Calculated properties

| compound | symmetry | system | lab value | functional | result |
|---|---|---|---|---|---|
| N3 Nb2 Zr1 | P4/mmm | - | - | PBEsol | V/N 11 Å³ per atom |
| Na9 Pb4 | Cmcm | - | Na9 Pb4 (P63/mmc): formation enthalpy -272 kJ/mol (298 K) | PBEsol | heat of formation -0.2 eV atom⁻¹ |
| cubic MoC | Fm-3m | - | MoC (phase not stated): Poisson's ratio 0.2038 (298 K, sample density 7.60 g/cm3, not fully dense), Debye temperature 620 K | r²SCAN | elastic stiffness coefficient c<sub>44</sub> 133.7 GPa; VRH Poisson's ratio 0.288; longitudinal sound speed in the polycrystalline material 8.178 km/s; polycrystalline transverse sound velocity 4.458 km/s; Θ<sub>D</sub> (elastic) 678.9 K |
| O6 Pb2 Ti1 Zr1 | I4mm | under biaxial strain of +2% in the (001) plane | - | PBEsol | V/N 14 Å³ per atom |
| Mg3 O4 Zn1 | Imm2 | uniaxial strain ∥ [100]: +1% | - | rSCAN | hole effective mass m<sub>h</sub>* harmonically averaged over directions 2.003 m₀ |
| Al1 Ga2 Gd1 O6 | R3 | uniaxial strain ∥ [0001]: -1.5% | - | PBEsol | net magnetization 0.7 μ_B/atom |
| Ba2 Co2 Ni1 O6 | R-3m | - | - | r²SCAN | net magnetization 0.0 μ_B/atom |
| InNbC2 | P3m1 | P3m1 order with 12% unlike pairs | - | PBE | near-Fermi-level density of states (DOS, window half-width ≈ 0.4 eV) 0.435 states/eV per atom |